r2SCAN + spin-orbit coupling gives monoclinic C8H7KO2S (P21/c, monoclinic) a spin-splitting energy ΔE (VB) of 0.00 meV, a spin-splitting coefficient αVB of 0.00 eV Å, a spin-orbit-induced spin splitting in the conduction band of 0.00 meV and a spin-splitting strength α in the conduction band of 0.00 eV Å. r2SCAN + spin-orbit coupling gives triclinic Cs2O2F6 (P1, triclinic) a spin-splitting energy ΔE (VB) of 0.00 meV and a spin-orbit-induced spin splitting in the conduction band of 0.00 meV. r2SCAN + spin-orbit coupling predicts that monoclinic CaZnS2O8 (C2/m, monoclinic) has a spin-splitting energy ΔE (VB) of 0.00 meV, a spin-splitting coefficient αVB of 0.00 eV Å, a spin-orbit-induced spin splitting in the conduction band of 0.00 meV and a spin-splitting strength α in the conduction band of 0.00 eV Å. r2SCAN + spin-orbit coupling gives Cs4HF3 (Pm-3m) a spin-splitting energy ΔE (VB) of 0.00 meV, a spin-splitting coefficient αVB of 0.00 eV Å, a spin-orbit split-off energy of the conduction band of 0.00 eV, a spin-orbit-induced spin splitting in the conduction band of 0.00 meV and a spin-splitting strength α in the conduction band of 0.00 eV Å. r2SCAN + spin-orbit coupling predicts that monoclinic SnCdCu2SeS3 (Cm, monoclinic) has a spin-splitting energy ΔE (VB) of 5 meV, a spin-orbit-induced spin splitting in the conduction band of 5 meV and a spin-splitting strength α in the conduction band of 0.55 eV Å. r2SCAN + spin-orbit coupling gives rhombohedral cesium rubidium gallium chloride CsRbGa2Cl8 (R-3, rhombohedral) a spin-splitting energy ΔE (VB) of 0.00 meV, a spin-splitting coefficient αVB of 0.00 eV Å, a spin-orbit-induced spin splitting in the conduction band of 0.00 meV and a spin-splitting strength α in the conduction band of 0.00 eV Å. r2SCAN + spin-orbit coupling predicts that trigonal cesium indium tin bromide CsInSnBr6 (P312, trigonal) has a spin-splitting energy ΔE (VB) of 64 meV and a spin-orbit-induced spin splitting in the conduction band of 0.00 meV. r2SCAN + spin-orbit coupling gives laffittite (HgAgAsS3) a spin-splitting energy ΔE (VB) of 1 meV, a spin-orbit-induced spin splitting in the conduction band of 0.00 meV and a spin-splitting strength α in the conduction band of 0.08 eV Å. r2SCAN + spin-orbit coupling gives monoclinic cesium mercury bromide CsHg2Br (P21/m, monoclinic) a spin-splitting energy ΔE (VB) of 0.00 meV, a spin-splitting coefficient αVB of 0.00 eV Å, a spin-orbit-induced spin splitting in the conduction band of 0.00 meV and a spin-splitting strength α in the conduction band of 0.00 eV Å. r2SCAN + spin-orbit coupling gives Y(NH3)Br3 (P-1) a spin-splitting energy ΔE (VB) of 0.00 meV, a spin-splitting coefficient αVB of 0.00 eV Å, a spin-orbit-induced spin splitting in the conduction band of 0.00 meV and a spin-splitting strength α in the conduction band of 0.00 eV Å. r2SCAN + spin-orbit coupling gives monoclinic cesium thallium bromide CsTl5Br6 (C2/m, monoclinic) a spin-splitting energy ΔE (VB) of 0.00 meV, a spin-splitting coefficient αVB of 0.00 eV Å, a spin-orbit-induced spin splitting in the conduction band of 0.00 meV and a spin-splitting strength α in the conduction band of 0.00 eV Å. r2SCAN + spin-orbit coupling predicts that orthorhombic cesium lithium titanium fluoride CsLiTiF6 (Pbcn, orthorhombic) has a spin-splitting energy ΔE (VB) of 0.00 meV, a spin-splitting coefficient αVB of 0.00 eV Å, a spin-orbit-induced spin splitting in the conduction band of 0.00 meV and a spin-splitting strength α in the conduction band of 0.00 eV Å.